crystal; symmetry; system; method; remark; result
GaInPSb; No. 25; -1.6% (010) biaxial strain; r2SCAN meta-GGA; doubtful: so small a gap may close between the k-points; calculated band gap 0.03 eV
Ti5NbC2N2; No. 5; -; WC; -; density of electronic states g(E) within roughly 0.2 eV on either side of the Fermi level 0.619 states/eV per atom
VWO5; Amm2; -; PET-OMat-S (machine-learned potential); without LO-TO splitting; highest Γ-point phonon frequency 848 1/cm
CuMgF3; No. 10; -; PET-MAD-S 1.6 (machine-learned potential); -; bulk modulus K 58 GPa
Pb7S4Se3; No. 166; -; SevenNet-0 (machine-learned potential); -; V/N 28.4 Å^3/atom
SnTiCa2O6; No. 225; -; rigid-ion Morse (force field); doubtful: the cell is unstable against strain in DFT; bulk modulus K 168 GPa
Ga2Hg2Mn; No. 69; -; DFT (PBEsol); not the ground state; ΔE_f 0.02 eV atom⁻¹
WCo2Si; Fm-3m; -; SevenNet-l3i5 (machine-learned potential); -; lowest Γ-point phonon frequency excluding acoustic modes (imaginary reported as negative) -48.73 1/cm
VLi2NaF6; No. 14; -; PBE+U; -; net magnetic moment μ 0.20 Bohr magnetons per atom
Zn4Cd2PbSnTe8; No. 6; +2.4% equibiaxial strain in (010), other strain components zero; DFT (PBE); -; calculated band gap 0.96 eV
titanium diselenide; -; free-standing 2D crystal; DFT (PBEsol); -; lowest Γ-point phonon frequency excluding acoustic modes (imaginary reported as negative) 136.3 1/cm
MoCrC2; P63/mmc; +1% biaxial strain in the (0001) plane; DFT (PBEsol); -; "E(ε) − E(0) 3.825 meV per atom; average of the two in-plane principal stresses (tension taken as positive) 6.734 GPa"
Sn4ZrHfS12; -; free-standing 2D crystal, uniaxial strain ε_xx = +2%, x ∥ shortest lattice vector; DFT (PBE); -; electron affinity (EA) 5.65 eV
NbRuSr2O6; No. 12; [010] axis strained uniaxially by +2%; DFT (PBEsol); -; "distance from niobium to the furthest atom in its first coordination sphere 1.983 angstrom; strain averaged over the two transverse directions -0.607 %"
NbTaZr2N4; No. 25; -; rVV10; -; calculated band gap 0.00 eV
SnSiO4; Cmmm; -; PW91; without LO-TO splitting; highest Γ-point phonon frequency 805 1/cm